Calculated properties

N<sub>4</sub>Ru<sub>3</sub>W (Pmm2, #25) by HSE -> electronic DOS in a window of about ±0.2 eV centered on the Fermi energy 0.436 states/eV per atom
CsKRbBiF6 (R3) by GGA-PBEsol -> bulk modulus B<sub>0</sub> 25 GPa